| crystal | system | method | remark | result |
|---|---|---|---|---|
| 5-layer stack of BN in Ab Bc Cb Bc Ab stacking | sites labeled bottom to top, uppercase for anions and lowercase for cations | DFT-LDA | not checked against measurements | spacing between the facing atomic planes of layers 1 and 2 (from the bottom) 3.229 Å; spacing between the facing atomic planes of layers 2 and 3 (from the bottom) 3.254 Å; spacing between the facing atomic planes of layers 3 and 4 (from the bottom) 3.254 Å; spacing between the facing atomic planes of layers 4 and 5 (from the bottom) 3.229 Å |
| 6L-MoS2 in the AbA–BcB–CaC–AbA–BcB–CaC stacking configuration | sites labeled bottom to top, uppercase for anions and lowercase for cations | rev-vdW-DF2 | not checked against measurements | spacing between the facing atomic planes of layers 1 and 2 (from the bottom) 3.016 Å; spacing between the facing atomic planes of layers 2 and 3 (from the bottom) 3.015 Å; spacing between the facing atomic planes of layers 3 and 4 (from the bottom) 3.015 Å; spacing between the facing atomic planes of layers 4 and 5 (from the bottom) 3.015 Å; spacing between the facing atomic planes of layers 5 and 6 (from the bottom) 3.016 Å |
| a 4-layer stack of WSe2 in AbA BcB CbC BaB stacking | sites lettered from the bottom, anions in capitals | DFT-LDA | not checked against measurements | spacing between the facing atomic planes of layers 1 and 2 (from the bottom) 3.081 Å; spacing between the facing atomic planes of layers 2 and 3 (from the bottom) 3.071 Å; spacing between the facing atomic planes of layers 3 and 4 (from the bottom) 3.083 Å |
| 5-layer stack of WS2 in AbA BaB AcA CaC AcA stacking | sites labeled bottom to top, uppercase for anions and lowercase for cations | rev-vdW-DF2 | not checked against measurements | spacing between the facing atomic planes of layers 1 and 2 (from the bottom) 3.056 Å; spacing between the facing atomic planes of layers 2 and 3 (from the bottom) 3.050 Å; spacing between the facing atomic planes of layers 3 and 4 (from the bottom) 3.055 Å; spacing between the facing atomic planes of layers 4 and 5 (from the bottom) 3.056 Å |